Calculated properties

Cr3Cu (Cmmm) by r²SCAN → mean atomic volume 11.4 Å^3/atom